First-principles data

amorphous InGaZnO4 of low density (5.24 g/cm³), Zn atom (bonded to 4 O; 2.46 Å from the defect) at an O vacancy holding one H (charge -1; as H on metal; the missing O was bonded to 2 In and 1 Zn; nearest metals In at 1.6 Å, In at 1.8 Å, Zn at 2.2 Å, Zn at 2.6 Å and In at 3.4 Å)
functional: r2SCAN meta-GGA
remark: not checked against measurements; a learned potential made the glass; metals trap two of the electrons, and in HSE06 such forms are almost never as stable as charge +1; without the cell's charged background, about 0.2 eV higher per unit of positive charge; with the core hole its sign may differ
initial-state zinc 1s core-electron binding energy minus its mean value in the film without defects: -0.05 eV
initial-state Zn 1s core-level binding energy shift relative to the same atom in the defect-free structure: 0.34 eV